Computed values

[transition-state theory on r²SCAN+rVV10] isolated cobalt adatom on the (100) surface of copper subjected to 1.5% tensile biaxial strain (remark: not checked against measurements): rate per path of hopping in the easiest direction (25 °C) = 25 s⁻¹, rate per path of hopping in the easiest direction (100 °C) = 4400 s⁻¹, rate per path of hopping in the easiest direction (250 °C) = 1.6e+06 s⁻¹, rate per path of hopping in the easiest direction (400 °C) = 4.2e+07 s⁻¹
[transition-state theory on PBEsol with r²SCAN+rVV10's prefactor] single Ag adatom on a pseudomorphic Ag monolayer on Mo(110) (remark: not checked against measurements; the clean slab's structure differs between functionals; the added element's arrangement is assumed): rate per path of hopping in the easiest direction (25 °C) = 1.5e+08 s⁻¹, rate per path of hopping in the easiest direction (100 °C) = 9.6e+08 s⁻¹, rate per path of hopping in the easiest direction (250 °C) = 7.9e+09 s⁻¹, rate per path of hopping in the easiest direction (400 °C) = 2.5e+10 s⁻¹
[transition-state theory on RPBE with r²SCAN+rVV10's prefactor] single Cu adatom on one pseudomorphic layer of Ir grown on Ru(0001) (remark: not checked against measurements; the added element's arrangement is assumed; only a scale, as the barrier is under 3 kT): rate per path of hopping in the easiest direction (250 °C) = 1.8e+11 s⁻¹, rate per path of hopping in the easiest direction (400 °C) = 3.1e+11 s⁻¹
[transition-state theory on RPBE with r²SCAN+rVV10's prefactor] a single Ru adatom on one layer of pseudomorphic Au on W(110) (remark: not checked against measurements; the added element's arrangement is assumed): rate per path of hopping in the easiest direction (25 °C) = 580000 s⁻¹, rate per path of hopping in the easiest direction (100 °C) = 1.3e+07 s⁻¹, rate per path of hopping in the easiest direction (250 °C) = 4.2e+08 s⁻¹, rate per path of hopping in the easiest direction (400 °C) = 2.9e+09 s⁻¹
[transition-state theory on RPBE with PBEsol's prefactor] single Ru adatom on Ta(110) with Ti in a quarter of its top layer (remark: not checked against measurements; the added element's arrangement is assumed): rate per path of hopping in the easiest direction (25 °C) = 4.2 s⁻¹, rate per path of hopping in the easiest direction (100 °C) = 910 s⁻¹, rate per path of hopping in the easiest direction (250 °C) = 420000 s⁻¹, rate per path of hopping in the easiest direction (400 °C) = 1.3e+07 s⁻¹
[transition-state theory on r²SCAN+rVV10 with RPBE's prefactor] isolated B adatom on Co(0001) (remark: this method missed its lab check on barriers): rate per path of hopping in the easiest direction (25 °C) = 1.9e+10 s⁻¹, rate per path of hopping in the easiest direction (100 °C) = 6.3e+10 s⁻¹, rate per path of hopping in the easiest direction (250 °C) = 2.6e+11 s⁻¹
[transition-state theory on RPBE with PBEsol's prefactor] Mo/Rh(2 ML)/Ir(111) (single adatom, pseudomorphic film) (remark: not checked against measurements; the added element's arrangement is assumed): rate per path of hopping in the easiest direction (25 °C) = 22000 s⁻¹, rate per path of hopping in the easiest direction (100 °C) = 960000 s⁻¹, rate per path of hopping in the easiest direction (250 °C) = 7.3e+07 s⁻¹, rate per path of hopping in the easiest direction (400 °C) = 8e+08 s⁻¹
[transition-state theory on r²SCAN+rVV10] isolated Ta adatom on Al(111) (remark: this method missed its lab check on barriers; the prefactor is assumed, and may be tenfold off; only a scale, as the barrier is under 3 kT): rate per path of hopping in the easiest direction (400 °C) = 1.3e+12 s⁻¹